When CrIrTe (space group Cmcm) (at 2 GPa) is calculated with PBEsol+DMFT, the largest lasting magnetic moment of any d shell in the paramagnetic regime is 0.240 μ_B, the maximum instantaneous local moment of a d shell is 2.000 μ_B and the quasiparticle mass renormalization is 1.240.
When Pd4W (space group I4/m) is calculated with PBEsol+DMFT, the largest lasting magnetic moment of any d shell in the paramagnetic regime is 0.019 μ_B, the maximum instantaneous local moment of a d shell is 0.770 μ_B and the quasiparticle mass renormalization is 1.029.
When VSe (space group P6_3/mmc) is calculated with PBEsol+DMFT (remark: not the ground state), the largest lasting magnetic moment of any d shell in the paramagnetic regime is 2.949 μ_B and the maximum instantaneous local moment of a d shell is 3.099 μ_B.
We ran PBEsol+DMFT on CrCl6 (space group P-31m) and found that its largest lasting magnetic moment of any d shell in the paramagnetic regime is 1.253 μ_B, its maximum instantaneous local moment of a d shell is 2.336 μ_B and its quasiparticle mass renormalization is 1.865.
We ran PBEsol+DMFT on LuFeC2 (space group P4/nmm) and found that its largest lasting magnetic moment of any d shell in the paramagnetic regime is 0.545 μ_B, its maximum instantaneous local moment of a d shell is 1.812 μ_B and its quasiparticle mass renormalization is 1.595.
When MnS2 (space group P4_2/mnm) is calculated with PBEsol+DMFT, the largest lasting magnetic moment of any d shell in the paramagnetic regime is 2.846 μ_B and the maximum instantaneous local moment of a d shell is 3.151 μ_B.
We ran PBEsol+DMFT on Cr6ZrHfN8 (space group Fmmm) (remark: not the ground state) and found that its largest lasting magnetic moment of any d shell in the paramagnetic regime is 2.914 μ_B and its maximum instantaneous local moment of a d shell is 3.158 μ_B.
When Ni4PdCo2Pt (space group Pmmm) (-1% [100] uniaxial strain) is calculated with PBEsol+DMFT, the largest lasting magnetic moment of any d shell in the paramagnetic regime is 1.498 μ_B, the maximum instantaneous local moment of a d shell is 1.844 μ_B and the quasiparticle mass renormalization is 3.143.
We ran PBEsol+DMFT on Al3Mn5 (space group I4/mcm) and found that its largest lasting magnetic moment of any d shell in the paramagnetic regime is 3.136 μ_B and its maximum instantaneous local moment of a d shell is 3.375 μ_B.
When NiMg4STe4 (space group I-4) is calculated with PBEsol+DMFT, the largest lasting magnetic moment of any d shell in the paramagnetic regime is 0.763 μ_B, the maximum instantaneous local moment of a d shell is 1.089 μ_B and the quasiparticle mass renormalization is 1.644.
We ran PBEsol+DMFT on Ga2NiHf6 (space group P-62m) and found that its largest lasting magnetic moment of any d shell in the paramagnetic regime is 0.033 μ_B, its maximum instantaneous local moment of a d shell is 1.067 μ_B and its quasiparticle mass renormalization is 1.012.
When NbAs (space group Pnma) is calculated with PBEsol+DMFT, the largest lasting magnetic moment of any d shell in the paramagnetic regime is 0.048 μ_B, the maximum instantaneous local moment of a d shell is 1.728 μ_B and the quasiparticle mass renormalization is 1.109.
We ran PBEsol+DMFT on Lu2ZnNi2 (space group Immm) and found that its largest lasting magnetic moment of any d shell in the paramagnetic regime is 0.037 μ_B, its maximum instantaneous local moment of a d shell is 0.994 μ_B and its quasiparticle mass renormalization is 1.099.
When InIr2Nb2 (space group P4/mbm) is calculated with PBEsol+DMFT, the largest lasting magnetic moment of any d shell in the paramagnetic regime is 0.077 μ_B, the maximum instantaneous local moment of a d shell is 1.720 μ_B and the quasiparticle mass renormalization is 1.070.
We ran PBEsol+DMFT on Pt5Co (space group C2/m) and found that its largest lasting magnetic moment of any d shell in the paramagnetic regime is 1.654 μ_B and its maximum instantaneous local moment of a d shell is 1.914 μ_B.
When CuMnLi14O9 (space group P3) (biaxial ε_∥ = +1%, (0001) plane) is calculated with PBEsol+DMFT, the largest lasting magnetic moment of any d shell in the paramagnetic regime is 4.695 μ_B and the maximum instantaneous local moment of a d shell is 4.724 μ_B.
We ran PBEsol+DMFT on MoV2SrO8 (space group C2/m) (biaxial ε_∥ = -0.75%, (010) plane) and found that its largest lasting magnetic moment of any d shell in the paramagnetic regime is 1.432 μ_B and its maximum instantaneous local moment of a d shell is 1.975 μ_B.
We ran PBEsol+DMFT on GaCo3Sc2 (space group R-3m) and found that its largest lasting magnetic moment of any d shell in the paramagnetic regime is 0.293 μ_B, its maximum instantaneous local moment of a d shell is 1.450 μ_B and its quasiparticle mass renormalization is 1.419.
When MnMgSe2 (space group P4/mmm) is calculated with PBEsol+DMFT (remark: not the ground state), the largest lasting magnetic moment of any d shell in the paramagnetic regime is 4.493 μ_B and the maximum instantaneous local moment of a d shell is 4.537 μ_B.
We ran PBEsol+DMFT on Ni2PdTiGe2 (space group P4mm) and found that its largest lasting magnetic moment of any d shell in the paramagnetic regime is 0.279 μ_B, its maximum instantaneous local moment of a d shell is 1.639 μ_B and its quasiparticle mass renormalization is 1.328.
We ran PBEsol+DMFT on Ni4Rh (space group I4/mmm) (biaxial ε_∥ = +1%, (001) plane) and found that its largest lasting magnetic moment of any d shell in the paramagnetic regime is 0.339 μ_B, its maximum instantaneous local moment of a d shell is 1.266 μ_B and its quasiparticle mass renormalization is 2.063.
We ran PBEsol+DMFT on GaTi4C2S (space group P-6m2) and found that its largest lasting magnetic moment of any d shell in the paramagnetic regime is 0.074 μ_B, its maximum instantaneous local moment of a d shell is 1.554 μ_B and its quasiparticle mass renormalization is 1.141.
When CoMgO2 (space group P4/mmm) is calculated with PBEsol+DMFT (remark: not the ground state), the largest lasting magnetic moment of any d shell in the paramagnetic regime is 2.862 μ_B and the maximum instantaneous local moment of a d shell is 2.884 μ_B.
When V2PdLi (space group P4/mmm) is calculated with PBEsol+DMFT, the largest lasting magnetic moment of any d shell in the paramagnetic regime is 0.514 μ_B, the maximum instantaneous local moment of a d shell is 2.035 μ_B and the quasiparticle mass renormalization is 1.486.